DFT-r2SCAN run on Fe at the Mo Σ3 (112) symmetric tilt GB with [1-10] tilt axis (bcc), one solute atom per 0.73 nm² (remark: only its sign was checked against measurements) finished: free-surface minus interface segregation energy per solute atom (Rice-Wang, negative = embrittling), with the most stable site on either fracture surface = -0.40 eV, work of separation with solute minus that without, per area (solute at the most stable site of either fracture surface) = -0.09 J/m²